Simulation summary

electron-impact polar dissociation of Ga(NH₂) gas to NH₂⁻ + Ga⁺; r²SCAN-D4//ωB97X-D3(BJ) (remark: not checked against measurements); 0 K thermochemical threshold energy: 9.20 eV
gas-phase negative ion formation via e⁻ + SiHCl → SiH + Cl⁻; ωB97M-V//ωB97X-D3(BJ) (remark: not checked against measurements); 0 K thermochemical threshold energy: 0.92 eV
electron-attachment-induced NH₂ loss from gas-phase AlCl₂(NH₂) giving AlCl₂⁻; ωB97M-V//ωB97X-D3(BJ) (remark: not checked against measurements); 0 K thermochemical threshold energy: 2.21 eV
the gas-phase dissociative ionization e⁻ + SbCl2(SH) → SbCl(SH) + Cl⁺ + 2 e⁻; B2GP-PLYP-D3(BJ)//ωB97X-D3(BJ) (remark: not checked against measurements); 0 K thermochemical threshold energy: 16.19 eV